DFT results

Task: estimate the r2SCAN with spin-orbit coupling, by independent particles and with the shift to HSE06's gap, at long wavelengths result for Ge₂ICl₃ (Cm) (gap: HSE06, wavelength: 589, thickness: 500).
Answer: long-wavelength refractive index (IPA + SOC) 2.14 and independent-particle birefringence in the long-wavelength limit including SOC 0.517

Q: What does r2SCAN+rVV10 give for Cd₇Se₆Cl₂ (Pm)?
A: The calculated energy band gap is 1.21 eV.

Task: estimate the PET-OMAD, anharmonic (SCPH) (on a structure that the potential relaxed and DFT didn't) result for ZnNaSb (P6₃mc) (temperature: 300).
Answer: static ω_min in the supercell (SCPH, ML potential, T = 300 K) 27 cm-1, static ω of the softest cell-doubling phonon (T = 300 K, SCPH, ML potential) 49 cm-1, anharmonicity measure σ^A at room temperature (SCPH, MLIP) 0.28, F_vib(300 K, SCPH, MLIP) -41.0 meV atom⁻¹ and minimum T with no imaginary phonon modes (SCPH + MLIP) 0.0 K

Q: What does r2SCAN+rVV10 give for RuSb₂Te (P2₁/c)?
A: The cell volume per atom is 25.1 A^3/atom.

Task: estimate the r2SCAN result for GaNiSrNa (Cmcm).
Answer: volume-normalized absorption cross-section of a small spherical particle in water, averaged over λ = 700–1350 nm 8.9 μm² per μm³ and volume-normalized absorption cross-section of a small spherical particle in water, averaged over λ = 400–700 nm 48.9 μm² per μm³

Task: estimate the r2SCAN result for CaTe₃ (P3₁21).
Answer: calculated density 5.18 g/cm3 and cohesive energy (E_coh) 3.10 eV per atom

Task: estimate the HSE06 result for CdBi₄Se₇ (P3̄m1).
Answer: calculated energy band gap 0.70 eV

Task: estimate the r2SCAN with the coupling to phonons result for TiAl3-type TlPd₃ (I4/mmm).
Answer: electronic specific heat coefficient γ calculated with r2SCAN 3.65 mJ/(mol K²)

Q: What does optB86b-vdW give for YTeSe (P4/nmm)?
A: The cell volume per atom is 26.0 A^3/atom.

Task: estimate the G₀W₀@r2SCAN (with r2SCAN's spin-orbit coupling added) result for YCaNaF₆ (P3).
Answer: smallest direct bandgap in single-shot GW (G₀W₀) with spin–orbit effects 12.13 eV and calculated offset of the smallest direct gap above the band gap in G0W0 with SOC 0.00 eV

Q: What does r2SCAN+rVV10 give for BiPb₂I (I4₁/amd) (treated as non-magnetic)?
A: The cell volume per atom is 37.0 A^3/atom.

Q: What does r2SCAN+rVV10 give for As2O2S (P21212)?
A: The calculated density is 3.80 g/cm3 and the cohesive energy (E_coh) is 3.84 eV per atom.

Q: What does r2SCAN+rVV10 give for KSrCu2P2 (P-3m1)?
A: The calculated density is 4.09 g/cm3, the decomposition energy ΔEd (compound minus competing phases) is 12 meV atom⁻¹, the cohesive energy (E_coh) is 3.71 eV per atom and the density of states at the Fermi energy is 0.20 per eV per atom.

Task: estimate the r2SCAN result for Ta3MoC4 (R-3m).
Answer: net magnetic moment μ 0.00 μB/atom

Task: estimate the r2SCAN result for TiBa₃S₄F₂ (P1̄).
Answer: cell volume per atom 27.1 A^3/atom

Task: estimate the r2SCAN, from the Fermi surface result for MgScH₄ (R3̄m).
Answer: average plasma frequency 3.86 eV